{"formula": "LiLa4AuO8 (lithium lanthanum gold oxide)", "sg": "#65", "case": "neutral Au-on-La antisite (site 2 of 2), 28-atom cell", "xc": "r2SCAN", "calculated widest gap in the density of states around E_F [eV]": 2.118, "calculated energy gap between occupied and unoccupied states [eV]": 2.118}
{"formula": "Na4ZrCO6(100)", "sg": "#5", "case": "9.3 Å film", "xc": "LDA", "ionisation energy [eV]": 4.54}